DFT results

MnCrB4 (space group P6/mmm) (2 + 2 superlattice) was studied in LDA (remark: doubtful), where its formation energy per atom equals -0.34 eV atom⁻¹.
Within SOGGA11, Sc4Co3Ga (space group P4/mmm) is found to have a formation energy per atom of -0.44 eV atom⁻¹.
La2NiPtCu4 (space group Pm) (1 + 1 superlattice) was studied in PBEsol, where its formation energy per atom equals -0.32 eV atom⁻¹.
BaSrNi2Zn2Ge4 (space group C222) was studied in r2SCAN, where its formation energy per atom equals -0.41 eV atom⁻¹.
Within rSCAN, rocksalt MgSe (space group Fm-3m) is found to have a formation energy per atom of -1.46 eV atom⁻¹. Experimentally, it has a formation enthalpy of -272 kJ/mol, or -1.41 eV/atom (NaCl type (B1), 298 K).
Within SevenNet-l3i5 (machine-learned potential), NbVC2 (space group P4/mmm) (1 + 1 superlattice) is found to have a formation energy per atom of -0.39 eV atom⁻¹.
Within AM05, B19 WIr (space group Pmma) is found to have a formation energy per atom of -0.31 eV atom⁻¹.
Within PET-OMat-S (machine-learned potential), TiTaNbCo (space group F-43m) is found to have a formation energy per atom of -0.07 eV atom⁻¹.
Within PBEsol, Sc2AlGaN4 (space group Pm) (3 + 3 superlattice) is found to have a formation energy per atom of -1.37 eV atom⁻¹.
Ti6WIr5 (space group Cmmm) was studied in r²SCAN+SOC (remark: doubtful: it includes the strain energy of another functional's geometry), where its formation energy per atom equals -0.82 eV atom⁻¹.
Within LAK, Ti4CO2N (space group P4/mmm) (1 + 1 superlattice) (remark: doubtful: it includes the strain energy of another functional's geometry) is found to have a formation energy per atom of -1.97 eV atom⁻¹.
Within LDA, V3Mo3Si2 (space group R-3) (2 + 2 superlattice) (remark: doubtful: it includes the strain energy of another functional's geometry) is found to have a formation energy per atom of -0.51 eV atom⁻¹.
Within PET-OMat-S (machine-learned potential), MgNd2CoCd (space group P4/mmm) is found to have a formation energy per atom of -0.07 eV atom⁻¹.
Within r2SCAN, WCr5 (space group Cmmm) (remark: doubtful: a missing or small moment may come from starting with too little spin, or none) is found to have a formation energy per atom of 0.29 eV atom⁻¹.
Within r²SCAN+rVV10, ZrMoSe4 (space group Cm) (remark: doubtful: it includes the strain energy of another functional's geometry) is found to have a formation energy per atom of -0.97 eV atom⁻¹.
Within PBEsol, PdPtB (space group P2/m) (2 + 2 superlattice) is found to have a formation energy per atom of -0.28 eV atom⁻¹.
Within r2SCAN, NiPtSi (space group P4/nmm) is found to have a formation energy per atom of -0.66 eV atom⁻¹.
TiPdSi (space group Pnma) was studied in PET-OMat-S (machine-learned potential), where its formation energy per atom equals -0.84 eV atom⁻¹.
MnVRh2 (space group P4/mmm) (2 + 2 superlattice) was studied in MACE-MPA-0 (machine-learned potential) (remark: not the ground state), where its formation energy per atom equals -0.27 eV atom⁻¹.
Within WC, Zr3Ta3Al2 (space group R32) (remark: doubtful: it includes the strain energy of another functional's geometry) is found to have a formation energy per atom of -0.11 eV atom⁻¹.
SrIrRhB2 (space group F222) (1 + 1 superlattice) was studied in SevenNet-l3i5 (machine-learned potential), where its formation energy per atom equals -0.61 eV atom⁻¹.
Ge4SeSTe2 (space group Pm) (1 + 1 superlattice) was studied in r²SCAN+rVV10, where its formation energy per atom equals -0.08 eV atom⁻¹.
Within r²SCAN+rVV10, V3Cr3Sn2 (space group R-3) (2 + 2 superlattice) is found to have a formation energy per atom of 0.11 eV atom⁻¹.
Within HSE06, BaSrAu2Si2 (space group P-6m2) (1 + 1 superlattice) (remark: doubtful: it includes the strain energy of another functional's geometry) is found to have a formation energy per atom of -0.58 eV atom⁻¹.
Within r2SCAN, TaZn3 (space group P-6m2) is found to have a formation energy per atom of 0.05 eV atom⁻¹.
Within PBEsol, TlAlPSb (space group Pmm2) is found to have a formation energy per atom of 0.03 eV atom⁻¹.
LaLuV2O8 (space group P2/c) (2 + 2 superlattice) was studied in PBEsol, where its formation energy per atom equals -3.08 eV atom⁻¹.
Within PBEsol, Ag2SiSSe2 (space group Cmc21) is found to have a formation energy per atom of -0.27 eV atom⁻¹.
Within MACE-MPA-0 (machine-learned potential), CaMg2InO (space group P4/mmm) is found to have a formation energy per atom of -1.16 eV atom⁻¹.
Within r²SCAN-L, ZrNi2SiGe (space group P4/mmm) (2 + 2 superlattice) (remark: doubtful: it includes the strain energy of another functional's geometry) is found to have a formation energy per atom of -0.64 eV atom⁻¹.
CrFeIrPt (space group Pmm2) (1 + 1 superlattice) was studied in r2SCAN (remark: not the ground state), where its formation energy per atom equals -0.14 eV atom⁻¹.
Hf2Zn (space group I4/mmm) was studied in MACE-MPA-0 (machine-learned potential), where its formation energy per atom equals -0.18 eV atom⁻¹.